{"formula": "monoclinic InSe", "case": "+0.75% strain applied along the [010] axis", "xc": "PBE+D3", "calculated direct gap Eg,dir [eV]": 1.061, "experimental value": "unstrained InSe (layered): smallest direct gap = 1.42 eV (optical)"}